formula; symmetry; functional; result
K₃PuO₄(OH)₂·2H₂O; P2₁/c; r2SCAN shifted to the HSE06 gap; "refractive index at long wavelengths 1.72; electronic permittivity 2.96; refractive index at 589 nm 1.75; birefringence at long wavelengths 0.173; birefringence at 589 nm 0.193; Abbe number 27"
Ta₄CSe₅; C2/m; r²SCAN; bulk modulus 69 GPa
Mo₂NbSe₄S₂; R3m; r2SCAN+rVV10; "plasma frequency 1.23 eV; rms Fermi velocity 1.95 ×10⁵ m/s; resistivity times mean free path 77.2 ×10⁻¹⁶ Ω m²; lowest plasma frequency 0.34 eV; highest plasma frequency 1.49 eV; resistivity times mean free path along best axis 52.8 ×10⁻¹⁶ Ω m²"
Mg₆CdZnO₈ (magnesium cadmium zinc oxide); P4/mmm; r2SCAN shifted to the HSE06 gap; "refractive index at 589 nm (across c) 1.84; refractive index at 589 nm (along c) 1.82"